PBE+D4 run on Al2PSb in P3m1, -3% uniaxial strain along [11-20] finished: lowest optical phonon at the zone centre (negative if imaginary) = 59.32 cm⁻¹